DFT results

TaMoN2 in P3m1, +0.5% uniaxial strain along [0001] by r²SCAN -> calculated electronic band gap 0.0 eV
monoclinic GeSi$_{3}$ in Cm, monoclinic, -3% isotropic strain within the (001) plane by HSE06@PBE -> calculated electronic band gap 0.7 eV